Calculated properties

formula; space group; functional; result
hexagonal Al3Ge2IrSc3; P-62m; r²SCAN; "electric field gradient V_zz at Ir -1.50 ×10²¹ V/m²; EFG asymmetry (Ir) 0.00"
Y3PdPt2In3; P-62m; r²SCAN; "electric field gradient V_zz at Pt 40.8 ×10²¹ V/m²; EFG asymmetry (Pt) 0.00"
ZrPdAu2; Pmmn; r²SCAN; "electric field gradient V_zz at Au 3.71 ×10²¹ V/m²; EFG asymmetry (Au) 0.98; Au quadrupolar coupling constant C_Q (absolute value) 49.0 MHz; highest NQR transition frequency for Au 28.2 MHz"
Sr4GeP; P4/mmm; r²SCAN; "electric field gradient V_zz at Sr -1.65 ×10²¹ V/m²; EFG asymmetry (Sr) 0.62; Sr quadrupolar coupling constant C_Q (absolute value) 12.2 MHz; highest NQR transition frequency for Sr 1.97 MHz; electric field gradient V_zz at Ge 0.15 ×10²¹ V/m²; EFG asymmetry (Ge) 0.00"